{"formula": "molybdenum impurity at the CSL Σ9 (114)[1-10] symmetric tilt boundary in fcc iridium", "case": "one solute per 1.25 nm² of boundary area", "xc": "r2SCAN", "remark": "this method missed its lab check", "solute segregation energy to the lowest-energy site from a substitutional site in bulk Ir (negative if bound) [eV]": -0.34}